Computed values

According to DFT-HSE06, rhombohedral PbSn2Pt3 [R32] has a cell volume per atom of 20.8 Å³/atom.

According to BLYP, orthorhombic GaZnPtRh [Pmmm] has a cell volume per atom of 15.2 Å³/atom.

According to vdW-DF-cx, rhombohedral Zn3MgS2Te2 [R3m] has a cell volume per atom of 24.8 Å³/atom.

According to rVV10, tetragonal ordered Si0.5Ge0.5O2 [I4_1/a] has a cell volume per atom of 11.4 Å³/atom.

At the DFT-PBEsol level, Cs2SeCl4Br2 [I4/mmm] (-1.5% biaxial strain in the (001) plane) shows a cell volume per atom of 30.8 Å³/atom.

According to DFT-r2SCAN, hexagonal Sn2TiC3 [P6_3mc] has a cell volume per atom of 15.1 Å³/atom.

According to DFT-r2SCAN, orthorhombic Ni5V [Cmmm] has a cell volume per atom of 10.7 Å³/atom.

At the DFT-PBEsol level, Cu3AsSe4 [P-43m] shows a cell volume per atom of 21.0 Å³/atom.